First-principles data

* Pr(HSeO3)(SeO3) in Pca21: r²SCAN+rVV10 enthalpy of formation -1.72 eV atom⁻¹; vs lab value: Pr2(SeO3)3(H2SeO3) (phase not stated): formation enthalpy = -3336.2 kJ/mol, or -1.7289 eV/atom (single crystal, 298.15 K, solution calorimetry)